Compound  Symmetry  System  measured  Functional  Result
BaI6SrTl2  R3  -  -  mBEEF  optical absorption threshold at 10 per micron 4.302 eV; optical reflectance for 589 nm light 10.79 %; refractive index at 589 nm 1.978; extinction coefficient at 589 nm 0.000; refractive index at 193 nm 1.531; extinction coefficient at 193 nm 1.229
RbMgBiCl6  P312  -  -  r²SCAN0  optical absorption threshold at 10 per micron 6.063 eV; optical reflectance for 589 nm light 7.090 %; refractive index at 589 nm 1.726; extinction coefficient at 589 nm 0.000; refractive index at 193 nm 2.464; extinction coefficient at 193 nm 0.771
Al2O5Si  Pnnm  at 4 GPa  Al2O5Si (andalusite, Pnnm) at ambient pressure: refractive index 1.64 (at 589 nm, single value)  GW (G₀W₀@HSE06)  optical absorption threshold at 10 per micron 10.05 eV; optical reflectance for 589 nm light 4.528 %; refractive index at 589 nm 1.541; extinction coefficient at 589 nm 0.000; refractive index at 193 nm 1.618; extinction coefficient at 193 nm 0.000
O2Se  P42/mbc  -2.4% uniaxial strain along [100]  unstrained O2Se (P42/mbc): refractive index 1.76 (at 589 nm)  r²SCAN+D3(BJ)  optical absorption threshold at 10 per micron 4.382 eV; optical reflectance for 589 nm light 13.37 %; refractive index at 589 nm 2.153; extinction coefficient at 589 nm 0.000; refractive index at 193 nm 1.968; extinction coefficient at 193 nm 1.241
B2GeMgO6  R-3  at 8 GPa  -  DD-PBE0  optical absorption threshold at 10 per micron 9.356 eV; optical reflectance for 589 nm light 6.215 %; refractive index at 589 nm 1.664; extinction coefficient at 589 nm 0.000; refractive index at 193 nm 1.775; extinction coefficient at 193 nm 0.000
F5HHfK2  Amm2  at 16 GPa  -  MS1  optical absorption threshold at 10 per micron 6.363 eV; optical reflectance for 589 nm light 6.232 %; refractive index at 589 nm 1.665; extinction coefficient at 589 nm 0.000; refractive index at 193 nm 2.227; extinction coefficient at 193 nm 0.223
GeHfO4  Cmmm  -3.6% biaxial strain in the (100) plane  -  HSE06 hybrid DFT  optical absorption threshold at 10 per micron 6.743 eV; optical reflectance for 589 nm light 10.34 %; refractive index at 589 nm 1.948; extinction coefficient at 589 nm 0.000; extinction coefficient at 193 nm 0.130
As2Ba5OSe  P4/mmm  -  -  DFT (PBEsol)  optical absorption threshold at 10 per micron 1.454 eV; optical reflectance for 589 nm light 29.90 %; refractive index at 589 nm 2.886; extinction coefficient at 589 nm 1.169; refractive index at 193 nm 1.518; extinction coefficient at 193 nm 1.884
tetragonal copper nitroprusside (C5CuFeN6O)  -  -  -  DFT (PBEsol)  optical absorption threshold at 10 per micron 2.979 eV; optical reflectance for 589 nm light 10.54 %; refractive index at 589 nm 1.960; extinction coefficient at 589 nm 0.043; refractive index at 193 nm 1.939; extinction coefficient at 193 nm 0.889
Ca2GeS3  C2/c  -  -  HSE03  optical absorption threshold at 10 per micron 2.931 eV; optical reflectance for 589 nm light 23.15 %; refractive index at 589 nm 2.854; extinction coefficient at 589 nm 0.000; refractive index at 193 nm 1.411; extinction coefficient at 193 nm 1.832
MgGa2SnO6  P-3m1  -  -  TASK  optical absorption threshold at 10 per micron 5.795 eV; optical reflectance for 589 nm light 7.663 %; refractive index at 589 nm 1.765; extinction coefficient at 589 nm 0.015; refractive index at 193 nm 1.942; extinction coefficient at 193 nm 0.311
CuO3Ti  Pnma  -  -  r2SCAN meta-GGA  optical absorption threshold at 10 per micron 1.591 eV; optical reflectance for 589 nm light 22.26 %; refractive index at 589 nm 2.711; extinction coefficient at 589 nm 0.420; refractive index at 193 nm 2.031; extinction coefficient at 193 nm 1.232
AsF3  Ama2  -  -  HSE06+D3  optical absorption threshold at 10 per micron 7.258 eV; optical reflectance for 589 nm light 3.660 %; refractive index at 589 nm 1.473; extinction coefficient at 589 nm 0.000; refractive index at 193 nm 1.736; extinction coefficient at 193 nm 0.000
AlB4N5  Imm2  -  -  mTASK  optical absorption threshold at 10 per micron 8.689 eV; optical reflectance for 589 nm light 11.27 %; refractive index at 589 nm 2.011; extinction coefficient at 589 nm 0.000; refractive index at 193 nm 2.230; extinction coefficient at 193 nm 0.011
Bi2S2Sb  C2/m  -  -  r2SCAN meta-GGA  optical absorption threshold at 10 per micron 1.286 eV; optical reflectance for 589 nm light 41.34 %; refractive index at 589 nm 4.314; extinction coefficient at 589 nm 1.086; refractive index at 193 nm 0.847; extinction coefficient at 193 nm 2.005
O3SiZn  Cmcm  -  O3SiZn (amorphous): refractive index 1.65 (at 589 nm)  r2SCAN meta-GGA  optical absorption threshold at 10 per micron 5.404 eV; optical reflectance for 589 nm light 10.20 %; refractive index at 589 nm 1.938; extinction coefficient at 589 nm 0.000; refractive index at 193 nm 2.178; extinction coefficient at 193 nm 0.337
AlB3N3P  P-6m2  -  -  r²SCANh  optical absorption threshold at 10 per micron 3.166 eV; optical reflectance for 589 nm light 19.70 %; refractive index at 589 nm 2.596; extinction coefficient at 589 nm 0.023; refractive index at 193 nm 2.352; extinction coefficient at 193 nm 1.023
Ba5Bi2OSe  P4/mmm  -  -  r²SCAN+D4  optical absorption threshold at 10 per micron 1.704 eV; optical reflectance for 589 nm light 31.38 %; refractive index at 589 nm 3.194; extinction coefficient at 589 nm 1.014; refractive index at 193 nm 1.285; extinction coefficient at 193 nm 1.728
F6TaTl  R-3m  -  -  HSE06 hybrid DFT  optical absorption threshold at 10 per micron 7.381 eV; optical reflectance for 589 nm light 4.212 %; refractive index at 589 nm 1.516; extinction coefficient at 589 nm 0.000; refractive index at 193 nm 1.771; extinction coefficient at 193 nm 0.000
CsBrF6  R-3m  -  -  HSE06 hybrid DFT  optical absorption threshold at 10 per micron 5.258 eV; optical reflectance for 589 nm light 5.464 %; refractive index at 589 nm 1.610; extinction coefficient at 589 nm 0.000; refractive index at 193 nm 1.057; extinction coefficient at 193 nm 0.000
As2Ga2ORb2  C2/m  -  -  r2SCAN meta-GGA  optical absorption threshold at 10 per micron 2.384 eV; optical reflectance for 589 nm light 25.55 %; refractive index at 589 nm 3.030; extinction coefficient at 589 nm 0.194; refractive index at 193 nm 1.674; extinction coefficient at 193 nm 2.128
La2MgO6Zr  R-3  -  -  HSE06 hybrid DFT  optical absorption threshold at 10 per micron 6.639 eV; optical reflectance for 589 nm light 11.45 %; refractive index at 589 nm 2.023; extinction coefficient at 589 nm 0.000; refractive index at 193 nm 2.732; extinction coefficient at 193 nm 0.053
Al5P2As3  I-4m2  -  -  DFT (PBEsol)  optical absorption threshold at 10 per micron 2.943 eV; optical reflectance for 589 nm light 31.11 %; refractive index at 589 nm 3.523; extinction coefficient at 589 nm 0.003; refractive index at 193 nm 1.182; extinction coefficient at 193 nm 2.567
Al4As3Sb  I212121  -  -  r2SCAN meta-GGA  optical absorption threshold at 10 per micron 2.842 eV; optical reflectance for 589 nm light 30.23 %; refractive index at 589 nm 3.441; extinction coefficient at 589 nm 0.062; refractive index at 193 nm 1.238; extinction coefficient at 193 nm 2.603
BiCd2O6Sb  R-3  -  -  r2SCAN meta-GGA  optical absorption threshold at 10 per micron 3.224 eV; optical reflectance for 589 nm light 16.46 %; refractive index at 589 nm 2.365; extinction coefficient at 589 nm 0.000; refractive index at 193 nm 1.949; extinction coefficient at 193 nm 1.023
AlO3Sb  R3m  -  -  HSE06 hybrid DFT  optical absorption threshold at 10 per micron 4.486 eV; optical reflectance for 589 nm light 12.67 %; refractive index at 589 nm 2.106; extinction coefficient at 589 nm 0.000; refractive index at 193 nm 2.530; extinction coefficient at 193 nm 0.591
CaHfN2  P4/nmm  -  -  DFT (PBEsol)  optical absorption threshold at 10 per micron 2.851 eV; optical reflectance for 589 nm light 23.84 %; refractive index at 589 nm 2.902; extinction coefficient at 589 nm 0.125; refractive index at 193 nm 2.085; extinction coefficient at 193 nm 1.387
Cs2LaO4Y  P2/m  -  -  DFT-LDA  optical absorption threshold at 10 per micron 4.479 eV; optical reflectance for 589 nm light 13.73 %; refractive index at 589 nm 2.178; extinction coefficient at 589 nm 0.000; refractive index at 193 nm 2.334; extinction coefficient at 193 nm 0.922
LiBiO2  P63/mmc  -  -  HSE06 hybrid DFT  optical absorption threshold at 10 per micron 3.519 eV; optical reflectance for 589 nm light 13.60 %; refractive index at 589 nm 2.168; extinction coefficient at 589 nm 0.000; refractive index at 193 nm 1.839; extinction coefficient at 193 nm 1.331
chalcopyrite As2MgSi  -  -  -  SCAN  optical absorption threshold at 10 per micron 2.621 eV; optical reflectance for 589 nm light 31.27 %; refractive index at 589 nm 3.537; extinction coefficient at 589 nm 0.010; refractive index at 193 nm 1.611; extinction coefficient at 193 nm 2.449
BaNbSbO6  P312  -  -  r2SCAN meta-GGA  optical absorption threshold at 10 per micron 4.179 eV; optical reflectance for 589 nm light 11.78 %; refractive index at 589 nm 2.045; extinction coefficient at 589 nm 0.000; refractive index at 193 nm 1.937; extinction coefficient at 193 nm 0.499
Br6NaV  F-43m  -  -  r2SCAN meta-GGA  optical absorption threshold at 10 per micron 0.895 eV; optical reflectance for 589 nm light 4.297 %; refractive index at 589 nm 1.331; extinction coefficient at 589 nm 0.360; refractive index at 193 nm 1.312; extinction coefficient at 193 nm 0.113